First-principles data

beta-N4Si3 (space group P63/m, no. 176), germanium-vacancy pair (Ge_Si–Vac_Si), charge -1, spin 1/2, about C1 symmetry, nucleus: N with 3 Si at 1.73 to 1.75 Å, 2.84 Å from the atom with the most spin; HSE06; ¹⁴N HFC principal value A_ii (lowest in magnitude): 1.57 MHz; nitrogen-14 hyperfine interaction tensor eigenvalue with the middle absolute value: 1.66 MHz; largest-magnitude principal value of the ¹⁴N hyperfine tensor: 5.56 MHz; core-polarization contribution to the ¹⁴N isotropic hyperfine coupling constant: -1.14 MHz